DFT results

DFT-r2SCAN gives K2Hf(BO3)2 (space group P-3) a ρ of 4.10 g/cc, an energy above the convex hull of competing phases of 40 meV per atom and an atomisation energy per atom of 6.24 eV atom⁻¹.
DFT-r2SCAN gives ScZn2Ga3 (space group P-3m1, #164) an imaginary part of the interband dielectric function averaged over 800–2500 nm of 89.3, a mean absorption cross section per unit volume of a small sphere in water at wavelengths from 700 to 1350 nm of 2.1 μm² per μm³ and a mean absorption cross section per unit volume of a small sphere in water at wavelengths from 400 to 700 nm of 8.6 μm² per μm³.